First-principles data

When an O atom (neighbours Ga at 1.88 Å (which has 3 O), In at 2.05 Å (5 O), In at 2.18 Å (6 O); 2.96 Å from the defect) at an O vacancy (charge 0; the missing O was bonded to 1 In, 1 Ga and 1 Zn; nearest metals Ga at 1.4 Å, Zn at 1.6 Å, In at 2.1 Å, Zn at 3.3 Å and Zn at 3.4 Å) in amorphous In-Ga-Zn oxide (In:Ga:Zn = 5:1:3) is calculated with HSE06 on r2SCAN geometries (remark: such values missed their lab check; a learned potential made the glass), the quadrupole coupling C_Q of ¹⁷O is 5.33 MHz and the field-gradient asymmetry η is 0.48. When an O atom (bonded to 3 Ga; 3.70 Å from the defect) (the lower in coupling of 2 such) at an O vacancy holding one H (charge -1; as H on metal; the missing O was bonded to 4 Ga; nearest metals Ga at 1.4 Å, Ga at 1.8 Å, Ga at 2.3 Å, Ga at 2.5 Å and Ga at 3.3 Å) in non-crystalline In-Ga oxide of metal composition In:Ga = 1:5 is calculated with r2SCAN (remark: such values missed their lab check; a learned potential made the glass; it may ionize in a larger cell; metals trap two of the electrons, and in HSE06 such forms are almost never as stable as charge +1), the quadrupole coupling C_Q of ¹⁷O is 3.23 MHz and the field-gradient asymmetry η is 0.74. When an O atom (of a hydroxyl; neighbours Zn at 2.01 Å (which has 4 O), Zn at 2.06 Å (3 O), Zn at 2.08 Å (5 O); H at 1.025 Å; 1.03 Å from the defect) at interstitial H (charge -1; as a hydroxyl; nearest metals Zn at 2.3 Å, Zn at 2.5 Å, Zn at 2.5 Å, Zn at 2.6 Å and Zn at 2.9 Å) in amorphous In-Ga-Zn oxide (In:Ga:Zn = 1:1:4) is calculated with HSE06 on r2SCAN geometries (remark: such values missed their lab check; a learned potential made the glass; metals trap two of the electrons, and in HSE06 such forms are almost never as stable as charge +1; includes a lasting rearrangement of the glass), the quadrupole coupling C_Q of ¹⁷O is -2.72 MHz and the field-gradient asymmetry η is 0.41. We ran LAK on r2SCAN geometries on an O atom (bonded to 4 Zn at 1.96 to 2.05 Å) in non-crystalline In-Zn oxide of metal composition In:Zn = 1:3 (defect-free, melt-quenched sample 5) (remark: such values missed their lab check; a learned potential made the glass) and found that its quadrupole coupling C_Q of ¹⁷O is -1.41 MHz. When an O atom (bonded to 3 In and 1 Zn; 3.03 Å from the defect) at interstitial H (charge +1; as a hydroxyl; nearest metals In at 2.7 Å, In at 2.8 Å, Zn at 2.8 Å, In at 2.9 Å and In at 3.1 Å) in amorphous In-Zn oxide (In:Zn = 2:1) is calculated with HSE06 on r2SCAN geometries (remark: such values missed their lab check; a learned potential made the glass; the sign means little, as η is near 1), the quadrupole coupling C_Q of ¹⁷O is -2.76 MHz. When an O atom (bonded to 1 Ga and 2 Zn; 3.50 Å from the defect) at an O vacancy with one H 2.3 Å away (charge -1; as H on metal; the missing O was bonded to 2 Ga and 1 Zn; the metals nearest to the vacant site are Ga at 1.6 Å, Ga at 1.8 Å, Zn at 2.5 Å, Zn at 2.9 Å and Zn at 3.3 Å) in non-crystalline Ga-Zn oxide of metal composition Ga:Zn = 1:5 is calculated with LAK on r2SCAN geometries (remark: such values missed their lab check; a learned potential made the glass; metals trap two of the electrons, and in HSE06 such forms are almost never as stable as charge +1), the quadrupole coupling C_Q of ¹⁷O is 5.35 MHz. We ran HSE06 on r2SCAN geometries on an O atom (bonded to 1 Ga and 3 Zn; 3.01 Å from the defect) at an O vacancy with one H 3.4 Å away (charge -1; as H on metal; the missing O was bonded to 1 Ga and 3 Zn; the metals nearest to the vacant site are Zn at 1.5 Å, Ga at 1.6 Å, Zn at 2.8 Å, Zn at 3.3 Å and Zn at 3.4 Å) in a-In–Ga–Zn–O with cation ratio In:Ga:Zn = 1:1:2 (remark: such values missed their lab check; a learned potential made the glass; metals trap two of the electrons, and in HSE06 such forms are almost never as stable as charge +1) and found that its quadrupole coupling C_Q of ¹⁷O is 2.54 MHz. When an O atom (bonded to 2 In and 2 Ga; 2.33 Å from the defect) at interstitial H (charge +1; as a hydroxyl; nearest metals Ga at 2.5 Å, Ga at 2.5 Å, Ga at 2.8 Å, Ga at 2.8 Å and In at 3.0 Å) in a-In–Ga–Zn–O with cation ratio In:Ga:Zn = 1:4:1 is calculated with LAK on r2SCAN geometries (remark: such values missed their lab check; a learned potential made the glass), the quadrupole coupling C_Q of ¹⁷O is 2.36 MHz. When an O atom (bonded to 2 In and 1 Ga at 1.86 to 2.06 Å) in non-crystalline In-Ga oxide of metal composition In:Ga = 2:1 (defect-free, melt-quenched sample 3) is calculated with r2SCAN with semicore states (remark: such values missed their lab check; a learned potential made the glass), the quadrupole coupling C_Q of ¹⁷O is 4.86 MHz. When an O atom (bonded to 3 Ga at 1.82 to 2.18 Å) in amorphous-phase Ga2O3 (defect-free, melt-quenched sample 7) is calculated with LAK on r2SCAN geometries (remark: such values missed their lab check; a learned potential made the glass; the sign means little, as η is near 1), the quadrupole coupling C_Q of ¹⁷O is 4.87 MHz. When an O atom (bonded to 1 In and 2 Ga; 3.66 Å from the defect) at interstitial H (charge +1; as a hydroxyl; nearest metals Ga at 2.5 Å, Ga at 2.5 Å, Ga at 3.3 Å, Zn at 3.4 Å and Ga at 3.5 Å) in a-In–Ga–Zn–O with cation ratio In:Ga:Zn = 1:3:2 is calculated with LAK on r2SCAN geometries (remark: such values missed their lab check; a learned potential made the glass), the quadrupole coupling C_Q of ¹⁷O is 5.08 MHz. We ran r2SCAN on an O atom (bonded to 2 In and 2 Zn; 2.45 Å from the defect) at an O vacancy (charge +2; the missing O was bonded to 3 In and 1 Zn; nearest metals In at 2.3 Å, In at 2.3 Å, In at 2.4 Å, Zn at 2.8 Å and Zn at 3.3 Å) in a-In–Ga–Zn–O with cation ratio In:Ga:Zn = 2:1:3 (remark: such values missed their lab check; a learned potential made the glass) and found that its quadrupole coupling C_Q of ¹⁷O is -3.11 MHz and its field-gradient asymmetry η is 0.89.